| formula | symmetry | case | theory | remark | result |
|---|---|---|---|---|---|
| Cu-Ir-Hg compound Cu2IrHg | P4/mmm, #123 | - | PBEsol | - | electronic DOS in a window of about ±0.2 eV centered on the Fermi energy 0.560 states/eV per atom; average Fermi velocity 4.474 10⁵ m/s; G_Hill 63.79 GPa; modulus of elasticity (Hill average) 172.1 GPa; C11 255.8 GPa; C12 167.5 GPa |
| V-Mo compound V5Mo2 | I4/mmm, #139 | under 5 GPa pressure | vdW-DF3-opt1 | - | electronic DOS in a window of about ±0.2 eV centered on the Fermi energy 1.136 states/eV per atom |
| D022 VPd3 | I4/mmm, #139 | under biaxial strain of +1% in the (001) plane | HISS | - | electronic DOS in a window of about ±0.2 eV centered on the Fermi energy 0.267 states/eV per atom; spin polarization ratio near the Fermi energy -32.72 %; max. atomic spin moment m_s 2.454 μ_B |
| Ni6BSn2 | Fm-3m, #225 | - | GAM | - | electronic DOS in a window of about ±0.2 eV centered on the Fermi energy 0.632 states/eV per atom; G_Hill 69.61 GPa; modulus of elasticity (Hill average) 182.2 GPa; C11 230.7 GPa; C12 122.7 GPa; C44 82.52 GPa |
| NaRhF6 | R-3 | - | LDA | - | electronic DOS in a window of about ±0.2 eV centered on the Fermi energy 0.676 states/eV per atom; spin polarization ratio near the Fermi energy -94.90 %; max. atomic spin moment m_s 1.071 μ_B |
| Ba-Ag-Zn compound BaAgZn2 | Fm-3m, #225 | at the lattice parameters of BaMgZn2 | HSE06 | - | electronic DOS in a window of about ±0.2 eV centered on the Fermi energy 0.842 states/eV per atom; average Fermi velocity 4.487 10⁵ m/s |
| Sr-Rh-Al compound SrRhAl6 | P4/mmm, #123 | - | HSE12s | - | electronic DOS in a window of about ±0.2 eV centered on the Fermi energy 0.319 states/eV per atom |
| Cr3Si-type Nb3Rh | - | under biaxial strain of -0.75% in the (001) plane | PBEsol | - | electronic DOS in a window of about ±0.2 eV centered on the Fermi energy 0.790 states/eV per atom; strain energy 2.632 meV atom⁻¹; average in-plane stress (tensile positive) -3.449 GPa |
| Fe-Cu compound Fe3Cu | I4/mmm, #139 | - | HSE06 | - | electronic DOS in a window of about ±0.2 eV centered on the Fermi energy 0.347 states/eV per atom; spin polarization ratio near the Fermi energy -39.07 %; max. atomic spin moment m_s 3.180 μ_B |
| Sr-Ni-Ga compound SrNiGa3 | I4mm, #107 | - | LDA | - | electronic DOS in a window of about ±0.2 eV centered on the Fermi energy 0.479 states/eV per atom |
| CaScPt2Zn | I-4m2 | - | r2SCAN | - | electronic DOS in a window of about ±0.2 eV centered on the Fermi energy 0.470 states/eV per atom; orientationally averaged unscreened plasma frequency 4.083 eV; in-plane Drude plasma frequency 3.772 eV; Drude ħω_p (c-axis component) 4.643 eV; orientation-averaged ρλ product 17.91 10⁻¹⁶ Ω m²; product of resistivity and electron mean free path in the ab plane 20.55 10⁻¹⁶ Ω m² |
| IrSn2 | P42/mnm | - | MGGAC | - | electronic DOS in a window of about ±0.2 eV centered on the Fermi energy 0.278 states/eV per atom |
| Ir-Au-Zn compound Ir2AuZn4 | Cmmm, #65 | - | HSE06 | - | electronic DOS in a window of about ±0.2 eV centered on the Fermi energy 0.232 states/eV per atom |
| hafnium titanium niobium nitride (Hf2TiNbN4) | P3m1, #156 | - | r²SCAN+rVV10 | - | electronic DOS in a window of about ±0.2 eV centered on the Fermi energy 0.378 states/eV per atom |
| Hf-Cu-Al compound HfCuAl | Immm, #71 | at the lattice parameters of HfCuZn | r2SCAN | - | electronic DOS in a window of about ±0.2 eV centered on the Fermi energy 0.694 states/eV per atom; orientationally averaged unscreened plasma frequency 4.698 eV; orientation-averaged ρλ product 10.21 10⁻¹⁶ Ω m² |
| Ca-Mg-Pd-Pt compound CaMg2PdPt | Cmcm, #63 | - | PBEsol | doubtful | electronic DOS in a window of about ±0.2 eV centered on the Fermi energy 0.318 states/eV per atom |
| tantalum chromium nitride (TaCr2N) | Cmmm, #65 | - | AM05 | - | electronic DOS in a window of about ±0.2 eV centered on the Fermi energy 0.721 states/eV per atom; average Fermi velocity 3.092 10⁵ m/s |
| tungsten titanium vanadium carbide (WTi2VC4) | Pmm2, #25 | at the lattice parameters of WMo2VC4 | HSE12s | - | electronic DOS in a window of about ±0.2 eV centered on the Fermi energy 0.554 states/eV per atom |
| Zn5TeSe4 | Immm, #71 | - | PBEsol | - | electronic DOS in a window of about ±0.2 eV centered on the Fermi energy 0.251 states/eV per atom |
| iron rhodium cobalt silicide (FeRhCoSi) | F-43m, #216 | +2% axial strain along [001] at fixed cross-section | rev-vdW-DF2 | - | electronic DOS in a window of about ±0.2 eV centered on the Fermi energy 1.406 states/eV per atom; average Fermi velocity 1.961 10⁵ m/s; spin polarization ratio near the Fermi energy -69.87 %; max. atomic spin moment m_s 2.820 μ_B; strain energy 1.733 meV atom⁻¹; uniaxial stress (+ tensile, − compressive) 2.764 GPa |
| B19 MoRh | - | - | LDA | - | electronic DOS in a window of about ±0.2 eV centered on the Fermi energy 0.750 states/eV per atom; average Fermi velocity 5.192 10⁵ m/s |
| vanadium nickel gallium carbide (V4NiGaC2) | P-6m2, #187 | - | r²SCAN+rVV10 | - | electronic DOS in a window of about ±0.2 eV centered on the Fermi energy 0.569 states/eV per atom |
| Sn3Se4Te2 | P-3m1, #164 | - | r²SCAN+rVV10 | - | electronic DOS in a window of about ±0.2 eV centered on the Fermi energy 0.161 states/eV per atom |
| CoSn2 (cobalt distannide) | I4/mcm, #140 | uniaxially strained by +3% along [110] | SG4 | - | electronic DOS in a window of about ±0.2 eV centered on the Fermi energy 0.489 states/eV per atom; strain energy 9.133 meV atom⁻¹; uniaxial stress (+ tensile, − compressive) 5.461 GPa |
| infinite-layer SrCuO2 | - | under biaxial strain of -1.6% in the (001) plane | PBEsol | - | electronic DOS in a window of about ±0.2 eV centered on the Fermi energy 0.169 states/eV per atom; average Fermi velocity 7.006 10⁵ m/s; strain energy 8.344 meV atom⁻¹; average in-plane stress (tensile positive) -6.361 GPa |
| Ta4Nb3 | P6/mmm | -3.6% biaxial strain in the (0001) plane | SCAN | - | electronic DOS in a window of about ±0.2 eV centered on the Fermi energy 0.779 states/eV per atom |
| Ag-Cu-Ga compound AgCuGa | P-6m2, #187 | - | r²SCAN-L | - | electronic DOS in a window of about ±0.2 eV centered on the Fermi energy 0.282 states/eV per atom; average Fermi velocity 9.596 10⁵ m/s |
| In4N3Sb | P3m1, #156 | - | BEEF-vdW | - | electronic DOS in a window of about ±0.2 eV centered on the Fermi energy 0.191 states/eV per atom |
| VTi2S3Se3 | P3m1 | - | rVV10 | - | electronic DOS in a window of about ±0.2 eV centered on the Fermi energy 0.369 states/eV per atom; spin polarization ratio near the Fermi energy 10.38 %; G_Hill 25.12 GPa; modulus of elasticity (Hill average) 62.22 GPa; C11 116.7 GPa; C12 24.51 GPa |
| W-Cu compound WCu2 | P6/mmm, #191 | - | LDA | - | electronic DOS in a window of about ±0.2 eV centered on the Fermi energy 0.846 states/eV per atom; average Fermi velocity 2.847 10⁵ m/s |
| Cr3Si-type Nb3Pt | - | - | PBEsol | - | electronic DOS in a window of about ±0.2 eV centered on the Fermi energy 1.266 states/eV per atom; G_Hill 89.26 GPa; modulus of elasticity (Hill average) 236.5 GPa; C11 410.4 GPa; C12 131.8 GPa; C44 65.74 GPa |
| In2Ga3AsBi4 | R3m, #160 | - | HSE06 | - | electronic DOS in a window of about ±0.2 eV centered on the Fermi energy 0.080 states/eV per atom |